{"formula": "AsP5", "sg": "Cm", "case": "at 600 K", "xc": "r²SCAN+rVV10", "phonon frequency at 50% of cumulative κ_lat (grain size 100 nm) [cm⁻¹]": 89, "phonon frequency at 90% of cumulative κ_lat (grain size 100 nm) [cm⁻¹]": 182}